Simulation summary

formula & symmetry & method & average distance from the K site to its 6 nearest neighbors [Å] \\
\hline
BaBiKTe3 & P21/m, #11 & DFT (r2SCAN) & 3.577 \\